| crystal | space group | method | theoretical density [g/cm3] | energy relative to competing phases [meV per atom] | cohesive energy [eV/atom] | DOS at the Fermi level [per eV per atom] |
|---|---|---|---|---|---|---|
| Ni3Cu3Te | Amm2 | r2SCAN | 8.31 | 38 | 4.01 | 0.64 |
| intermetallic Mn4Al11 | P-1 | r2SCAN | 4.02 | 9 | 3.72 | 0.30 |